First-principles data

Calculations on IrFe<sub>3</sub>Nb<sub>2</sub> (P6<sub>3</sub>/mmc) with r2SCAN yield an unscreened Drude plasma energy of 2.14 eV, a lowest bulk plasmon energy of 20.58 eV, a plasmonic quality factor −ε<sub>1</sub>/ε<sub>2</sub> at 633 nm of 0.10, a solar absorptivity of the opaque material of 36 %, a visible light transmission (VLT) through a 10 nm film of 17 % and a spectral width of the indefinite-permittivity range of 0.00 eV.
Calculations on Ni<sub>2</sub>HfB<sub>4</sub> (Immm) with r2SCAN yield an unscreened Drude plasma energy of 3.67 eV, a smallest principal value of unscreened ħω_p of 3.29 eV, a lowest bulk plasmon energy of 21.61 eV, a solar absorptivity of the opaque material of 47 %, a visible light transmission (VLT) through a 10 nm film of 28 % and a spectral width of the indefinite-permittivity range of 0.00 eV.
Calculations on AuNi<sub>2</sub>Zr (I-4m2) with r2SCAN yield an unscreened Drude plasma energy of 4.19 eV, a smallest principal value of unscreened ħω_p of 3.35 eV, a lowest bulk plasmon energy of 12.91 eV, an interband transition threshold of 0.61 eV, a solar absorptivity of the opaque material of 46 % and a visible light transmission (VLT) through a 10 nm film of 13 %.
With r2SCAN, we obtain for La2Rh5ZnB2 (P4/mbm) an unscreened Drude plasma energy of 3.66 eV, a smallest principal value of unscreened ħω_p of 3.29 eV, a lowest bulk plasmon energy of 12.94 eV, a solar absorptivity of the opaque material of 47 %, a visible light transmission (VLT) through a 10 nm film of 28 % and a spectral width of the indefinite-permittivity range of 0.00 eV.
With r2SCAN, we obtain for NiRhPt (Cmcm) an unscreened Drude plasma energy of 6.35 eV, a smallest principal value of unscreened ħω_p of 5.45 eV, a lowest bulk plasmon energy of 23.35 eV, a plasmonic quality factor −ε<sub>1</sub>/ε<sub>2</sub> at 633 nm of 0.75, a solar absorptivity of the opaque material of 24 % and a visible light transmission (VLT) through a 10 nm film of 16 %.
Calculations on In<sub>8</sub>Rh<sub>4</sub>Ca (I4/mmm) with r2SCAN yield an unscreened Drude plasma energy of 4.07 eV, a smallest principal value of unscreened ħω_p of 3.35 eV, a lowest bulk plasmon energy of 12.48 eV, a plasmonic quality factor −ε<sub>1</sub>/ε<sub>2</sub> at 633 nm of 0.21, a solar absorptivity of the opaque material of 41 % and a visible light transmission (VLT) through a 10 nm film of 40 %.
Calculations on GaRhMg (I4mm) with r2SCAN yield an unscreened Drude plasma energy of 4.80 eV, a smallest principal value of unscreened ħω_p of 4.70 eV, a lowest bulk plasmon energy of 16.99 eV, a solar absorptivity of the opaque material of 48 %, a visible light transmission (VLT) through a 10 nm film of 33 % and a spectral width of the indefinite-permittivity range of 0.00 eV.
Calculations on ZrScCS (P6<sub>3</sub>mc) with r2SCAN yield an unscreened Drude plasma energy of 3.90 eV, a smallest principal value of unscreened ħω_p of 1.22 eV, a lowest bulk plasmon energy of 19.98 eV, a solar absorptivity of the opaque material of 58 %, a visible light transmission (VLT) through a 10 nm film of 36 % and a spectral width of the indefinite-permittivity range of 0.74 eV.